DFT results

LDA gives YRu2Ga3 in P6/mmm a formation energy of -0.5 eV atom⁻¹.

AM05 predicts that Sc2MoAl3 in R-3m has a formation energy of -0.4 eV atom⁻¹.

HSE06 predicts that Ca2PdPtN2 in Pmmm (remark: doubtful: it includes the strain energy of another functional's geometry) has a formation energy of -0.6 eV atom⁻¹.

MS1 predicts that Ca2SnF8 in C2/m has a formation energy of -3.3 eV atom⁻¹.

MACE-MPA-0 (machine-learned potential) gives KTlSn2Br6 in R3 a formation energy of -1.2 eV atom⁻¹.

HSE06 predicts that Cs2AgRhH6 in P-3m1 has a formation energy of -0.3 eV atom⁻¹.

LDA predicts that ordered Ga0.5Al0.5N in C2/m has a formation energy of -1.0 eV atom⁻¹.

LDA predicts that ordered In0.5Ga0.25Al0.25P in P3m1 (remark: doubtful: it includes the strain energy of another functional's geometry) has a formation energy of -0.3 eV atom⁻¹.

MACE-MPA-0 (machine-learned potential) gives MgTlO6Cl in P312 a formation energy of -0.5 eV atom⁻¹.

BEEF-vdW predicts that TaTiW8 in P-1 has a formation energy of -0.1 eV atom⁻¹.

HSE06 predicts that InSn2 in Fmmm has a formation energy of 0.1 eV atom⁻¹.

PET-OMAD-S (machine-learned potential) gives SiAsN in P213 a formation energy of 0.1 eV atom⁻¹.